{"compound": "MnGaGe", "space_group": "P4/nmm", "system": "-0.8% [100] uniaxial strain", "method": "MACE-MPA-0 (machine-learned potential)", "lowest Γ-point phonon frequency excluding acoustic modes (imaginary reported as negative) [cm^-1]": 95.85}
{"compound": "ScZr2ZnCu2Al3", "space_group": "Amm2", "method": "DFT-r2SCAN", "cell volume per atom [Å³/atom]": 16.9}
{"compound": "Be4TeO7", "space_group": "F-43m", "method": "DFT-r2SCAN", "remark": "without LO-TO splitting", "highest optical phonon frequency at Γ [cm^-1]": 981}
{"compound": "Ag2CuSbTe4", "space_group": "I-42m", "method": "r2SCAN+SOC", "DOS within ~0.2 eV of EF [states/eV per atom]": 0.321}
{"compound": "As4Se7", "space_group": "P-1", "method": "rVV10", "cell volume per atom [Å³/atom]": 27.6}
{"compound": "NbO", "space_group": "Pm-3m", "system": "-0.5% [111] uniaxial strain", "method": "DFT-PBEsol", "DOS within ~0.2 eV of EF [states/eV per atom]": 0.373, "ħω_p (directional average) [eV]": 5.560, "intraband plasma energy for polarisation parallel to the basal plane [eV]": 5.555, "bare c-axis plasma frequency ωp,c [eV]": 5.570, "direction-averaged ρλ [10⁻¹⁶ Ω m²]": 10.14, "ab-plane ρ × λ [10⁻¹⁶ Ω m²]": 10.12}
{"compound": "AgAu5TaNbS8", "space_group": "P-4m2", "method": "DD-r2SCANH", "calculated bandgap [eV]": 1.77}
{"compound": "VMo3N4", "space_group": "P-6m2", "method": "DFT-r2SCAN", "cell volume per atom [Å³/atom]": 9.6}
{"compound": "Li3WO3F3", "space_group": "R3", "method": "DFT-r2SCAN", "harmonic average of the effective mass of holes over crystal directions [m_e]": 3.519, "highest phonon frequency at q = 0 for the cell used in the calculation [cm^-1]": 949.0}
{"compound": "Sb2SiO5", "space_group": "Cmc21", "method": "HLE17", "harmonic average of the effective mass of holes over crystal directions [m_e]": 2.381}
{"compound": "LaAu2Zn3", "space_group": "P6/mmm", "method": "DFT-HSE06", "DOS within ~0.2 eV of EF [states/eV per atom]": 0.475}
{"compound": "La3ScS4", "space_group": "Cmmm", "method": "DFT-PBEsol", "bulk resistivity at room temperature [μΩ-cm]": 22.0}
{"compound": "Cs3SbTe3", "space_group": "R3m", "method": "DFT (LDA)", "formation energy per atom [eV/atom]": -0.79}
{"compound": "Y2Ir2Cu", "space_group": "Immm", "method": "DFT-r2SCAN", "lowest Γ-point phonon frequency excluding acoustic modes (imaginary reported as negative) [cm^-1]": 89.46}
{"compound": "FrAg3S2", "space_group": "P-3m1", "method": "DFT-PBEsol", "calculated bandgap [eV]": 1.96}
{"compound": "GeTa3C3Sn", "space_group": "Amm2", "method": "PET-OMat-S (machine-learned potential)", "bulk modulus B0 [GPa]": 116}